Computed values

formula, theory, remark, work of separation into two free surfaces [J m-2]
Σ21 (4-21)[11-2] symmetric tilt grain boundary in diamond-cubic Ge, HSE06, not checked against measurements, 1.66
Σ9 [1-10] ATGB with (5 5 11) and (1 1 13) boundary planes in Rh (fcc), RPBE, not checked against measurements; may depend on the cell's size, 3.34